Calculated properties

PBEsol ΔSCF on r2SCAN+rVV10 geometries run on CH3-terminated amorphous SiO2 (4.1 Si-CH3 nm⁻²), C atom (in a molecule with no bond to the surface; bonded to H, 2 C and Hf; one of 5 alike) of intact adsorbed HfCp(NMe2)3, surface coverage 0.69 nm⁻² (remark: not checked against measurements; one small patch, and a learned potential made the glass) finished: C 1s core-level shift (CLS) referenced to the C atom with H, 2 C and Hf neighbors in an isolated HfCp(NMe2)3 molecule = -0.81 eV